Computed values

RuCo2Ni (R3m), (11-20) face, 6.3 Å thick film by HSE06 hybrid DFT (remark: doubtful: the run may have ended in a false, metastable or unconverged electronic or spin state) => net magnetic moment μ 1.51 μ_B/atom
AgInP2Se6 (P-31c), sheet, 1 layer by r2SCAN+D3(BJ) => average electron effective mass 0.25 m_0
SrCa2Pd2 (P4/mbm), neutral vacancy on the strontium sublattice, 30-atom simulation cell by r2SCAN+D3(BJ) => mean density of states in a window of roughly ±0.4 eV centred on EF 0.432 states/eV per atom
CsMnCl3 (Pm-3m), neutral Cl vacancy, 40-atom cell by r2SCAN meta-GGA (remark: doubtful: the moment doesn't fit the electron count, so bands are partly filled on this k-mesh) => theoretical max. energy gap near EF 2.638 eV, theoretical occupied-unoccupied gap 0.000 eV
AlSiO3, (10-10) film, ≈8-Å-thick layer, indices in the ordered crystal's lattice basis by mBEEF => IP 6.38 eV
Au3AgZn4 (R-3m) by MACE-MPA-0 (machine-learned potential) => B0 108 GPa
TaNb2Mo3 (Pmma), neutral Nb-on-Ta antisite, 24-atom cell, from the pure elements by PET-MAD-S 1.6 (machine-learned potential) => formation energy E_f 0.09 eV
Sn3S4Se2 (C2/m), sheet, 2 layers thick by rev-vdW-DF2 => IP 6.28 eV
Na2AgAuTe2 (P-6m2), (11-20) face, 4.7 Å thick film by r2SCAN meta-GGA => γ_surf 0.37 J/m^2
Ti3Ru (Fm-3m), (110) face, 4.4 Å thick film by PBEsol+DMFT => largest long-lived d-shell local moment in the paramagnetic state 0.878 μB, largest instantaneous d-shell magnetic moment 1.840 μB, quasiparticle mass enhancement 1.544
NiSn2 (Fm-3m) by r2SCAN meta-GGA (remark: doubtful) => mean density of states in a window of roughly ±0.4 eV centred on EF 0.334 states/eV per atom
NiPSe3 (R-3) by HSE06+D3 (remark: not the ground state) => volume per atom 22.0 A^3/atom
NaLiMgCoF6 (R3) by PBEsol+SOC => highest spin moment of any atom 2.678 μB, highest atom-resolved orbital moment mL in absolute value 0.163 μB
NaH2I (P21/m), bromine atom occupying an iodine lattice site, 1-in-8 replacement by r2SCAN+D3(BJ) => substitution energy E_sub -0.51 eV
Cs5AuO2Se (P4/mmm), zinc atom occupying a gold lattice site, 1-in-4 replacement by HSE06 hybrid DFT => theoretical max. energy gap near EF 1.725 eV, highest spin moment of any atom 0.020 μB
AuIn2Sn2Sb (R-3m) by GGA-PBEsol (remark: doubtful) => mean density of states in a window of roughly ±0.4 eV centred on EF 0.504 states/eV per atom
NbO (Pm-3m), indium atom occupying a niobium lattice site, 1-in-12 replacement by HSE06 hybrid DFT => substitution energy E_sub 3.09 eV
CdZn4Te5 (I-4), (100) surface, 19.4 Å film by r2SCAN meta-GGA => γ_surf 0.58 J/m^2
YbFe2Ge2 (I4/mmm), (100) face, 7.7 Å thick film by HSE06 hybrid DFT (remark: doubtful) => WF 3.93 eV
VHf2S6 (P-31m) by r2SCAN meta-GGA => net magnetic moment μ 0.11 μ_B/atom
Zr2TiSnTe8 (P2/m), sheet, 2 layers by r2SCAN+D3(BJ) => cleavage energy Ecl 0.38 J/m^2
Rb3FeO3 (C2/m), cadmium atom occupying an iron lattice site, 1-in-4 replacement by r2SCAN meta-GGA => net spin magnetic moment per cell 4 μB, highest spin moment of any atom 3.681 μB
Ti5Fe4Rh (P4/mmm), (110) face, 4.2 Å thick film by r2SCAN meta-GGA (remark: doubtful) => mean density of states in a window of roughly ±0.2 eV centred on EF 0.870 states/eV per atom, spin polarization P close to the Fermi level -35.91 %, highest spin moment of any atom 2.550 μB
Hf3Fe2Ni (P4/mmm), platinum atom occupying a nickel lattice site, 1-in-4 replacement by OFR2 (remark: doubtful: it includes the strain energy of another functional's geometry) => substitution energy E_sub -1.09 eV
Mn3Ir (Pm-3m) by r2SCAN meta-GGA (remark: doubtful) => average band velocity magnitude at EF 2.987 10⁵ m/s
MgIn12Sn3 (P4/mmm), neutral tin on the indium site (site 4 of 5), 32 atoms per supercell, pure elements as reference by r2SCAN meta-GGA (remark: doubtful: it includes the strain energy of another functional's geometry) => formation energy E_f 0.21 eV
Fe (R-3m), (0001) face, 19.3 Å thick film by BEEF-vdW => γ_surf 2.80 J/m^2; vs expt.: Fe (δ, Im-3m): mean surface energy = 2.22 J/m² (high temperature, printed temperature unit doubtful)
BaMnRuP2 (I-4m2), (100) face, 5.8 Å thick film by GGA-PBEsol => WF 3.78 eV
Ti2Co3Si (P63/mmc), (10-10) surface, 4.1 Å film by SOGGA => mean density of states in a window of roughly ±0.2 eV centred on EF 1.110 states/eV per atom
Hf5Cr3Zn4N4 (Cm) by r2SCAN meta-GGA (remark: doubtful: the cells may differ in a second way, such as a distortion that only some of them made, so their differences needn't come from the stated change) => formation enthalpy -0.74 eV per atom
LiCeSn2 (Cmcm) by HSE06 hybrid DFT (remark: doubtful: it includes the strain energy of another functional's geometry) => formation enthalpy -0.86 eV per atom
TaMoSe4 (Cm), sheet, 1L by BEEF-vdW => IP 5.63 eV